Calculated properties

Q: What does r2SCAN+rVV10 on r2SCAN geometries give for an extra Ag atom in hydrogenated amorphous silicon nitride (SiN:H) with 20% H (mean over cells' lowest sites) (remark: not checked against measurements; the glass is a bond-switching model; the guest binds to a flaw of the glass in some cells)?
A: The transition level (-/+) above Ev is 2.22 eV.

Task: estimate the r2SCAN meta-GGA result for Au on Si's site next to Te on Si's site in diamond cubic Si (Fd-3m) (in its lowest form at each charge).
Answer: acceptor level (-/0) above Ev 0.72 eV, pressure dependence of the (0/-1) level above EV, d(ET − EV)/dP -2 meV/GPa and pressure coefficient of EC − ε(0/-1) -15 meV/GPa

Task: estimate the HSE06 hybrid DFT result for antisite In on the As sublattice in CuAu-I ordered In₀.₅Ga₀.₅As (ordered alloy, lowest-energy configuration for each charge state) (remark: the spin is unsure; not checked against measurements).
Answer: double donor level (+/2+) above Ev 0.06 eV, pressure dependence of the (+2/+1) level above EV, d(ET − EV)/dP -37 meV/GPa and pressure coefficient of EC − ε(+2/+1) 141 meV/GPa

Q: What does r2SCAN+rVV10 with HSE06 band edges give for Sb-site Ag in stibnite Sb₂S₃ (Pnma, No. 62) (4c Wyckoff site, 6 S neighbors, mean distance 2.84 Å) (remark: less sure for a partly filled d or f shell; a charge may not be stable)?
A: The acceptor level (-/0) above Ev is 0.44 eV, the acceptor level (-/0) below Ec is 1.39 eV, the double acceptor level (2-/-) above Ev is 0.60 eV and the double acceptor level (2-/-) below Ec is 1.22 eV.

Task: estimate the r2SCAN meta-GGA result for Ga-site Ir in GaP (most stable geometry for each charge state) (remark: the spin is unsure; not checked against measurements).
Answer: acceptor level (-/0) above Ev 0.88 eV, pressure dependence of the (0/-1) level above EV, d(ET − EV)/dP 10 meV/GPa and pressure coefficient of EC − ε(0/-1) -29 meV/GPa

Task: estimate the HSE06 hybrid DFT result for In on Ga's site next to interstitial Ga in beta-Ga2O3 (C2/m) (in its lowest form at each charge) (remark: not checked against measurements).
Answer: transition level (+/3+) above Ev 3.54 eV, pressure dependence of the (+3/+1) level above EV, d(ET − EV)/dP 32 meV/GPa and pressure coefficient of EC − ε(+3/+1) 15 meV/GPa

Task: estimate the DD-PBE0 on r2SCAN geometries result for one W interstitial in phosphorus-doped silica glass with one P per eight Si (most stable site in each amorphous cell, cell-averaged) (remark: not checked against measurements; the glass is a bond-switching model; this method may prefer other sites).
Answer: triple donor level (2+/3+) above Ev 3.76 eV and double donor level (+/2+) above Ev 4.33 eV

Q: What does HSE06 hybrid DFT give for a vacancy–Sc defect pair (V_C–Sc_Si) in 4H-SiC (at the h site of C and the k site of Si, spin moment 0 μB in charge state +1 and 1 μB in charge state 0)?
A: The donor level (0/+) above Ev is 1.54 eV and the donor level (0/+) below Ec is 1.60 eV.

Task: estimate the r2SCAN meta-GGA result for a vacancy–C defect pair (V_O–C_O) in monoclinic HfO₂ (P2₁/c, No. 14) (first O site 3-coordinate by Hf, mean 2.08 Å, second O site 3-coordinate by Hf, mean 2.08 Å, spin-only moments 1 μB (charge +3) and 0 μB (charge +2), charge +2 in a higher-lying local minimum) (remark: it has rearranged away from the named sites; one charge is never the lowest (negative U); this method missed its lab check).
Answer: triple donor level (2+/3+) above Ev 2.12 eV and triple donor level (2+/3+) below Ec 2.47 eV

Q: What does r2SCAN meta-GGA give for In-site Rh in InP (most stable geometry for each charge state) (remark: the spin is unsure)?
A: The acceptor level (-/0) above Ev is 0.68 eV, the pressure dependence of the (0/-1) level above EV, d(ET − EV)/dP is 10 meV/GPa and the pressure coefficient of EC − ε(0/-1) is 75 meV/GPa.
Experiment gives InP (F-43m) a defect level above the valence band of 0.73 eV (for Rh, single acceptor, substitutional on cation site, hole trap, approximate, deep level transient spectroscopy).

Q: What does r2SCAN with HSE06 band edges give for Ti-site Rh in tetragonal PbTiO₃ (remark: less sure for a partly filled d or f shell; a charge may not be stable; the host's gap is unsure)?
A: The double donor level (+/2+) above Ev is 0.17 eV and the double donor level (+/2+) below Ec is 2.89 eV.

Task: estimate the r2SCAN meta-GGA result for a Si–C defect pair (Si_Al–C_O) in corundum (Al₂O₃) (most stable geometry for each charge state) (remark: not checked against measurements).
Answer: donor level (0/+) above Ev 2.34 eV, pressure dependence of the (+1/0) level above EV, d(ET − EV)/dP 1 meV/GPa and pressure coefficient of EC − ε(+1/0) 48 meV/GPa

Task: estimate the HISS result for a vacancy–Mg defect pair (V_Ga–Mg_Ga) in GaN (overall spin moment 2 μB when the defect charge is -2, 1 μB when it is -3) (remark: the pair isn't bound at some charges; this method missed its lab check).
Answer: triple acceptor level (3-/2-) above Ev 2.63 eV and triple acceptor level (3-/2-) below Ec 1.43 eV

Task: estimate the r2SCAN meta-GGA result for a Li–Ga defect pair (Liᵢ–Ga_As) in GaAs (most stable geometry for each charge state).
Answer: acceptor level (-/0) above Ev 0.24 eV, pressure dependence of the (0/-1) level above EV, d(ET − EV)/dP 0 meV/GPa and pressure coefficient of EC − ε(0/-1) 111 meV/GPa

Task: estimate the DD-RSH-CAM result for the Co interstitial in ferroelectric orthorhombic ZrO₂ (remark: a lower state may be missing; less sure for a partly filled d or f shell; a charge may not be stable; this method missed its lab check).
Answer: triple acceptor level (3-/2-) above Ev 6.21 eV and triple acceptor level (3-/2-) below Ec 0.27 eV

Task: estimate the G0W0@r2SCAN + r2SCAN+rVV10 relaxation energies result for Ga-site C in ordered Ga₀.₅Al₀.₅Sb (P4̄m2, No. 115) (atomically ordered alloy) (remark: spin-orbit coupling matters here, and is left out; not converged with the cell's size; not checked against measurements).
Answer: acceptor level (-/0) above Ev 0.97 eV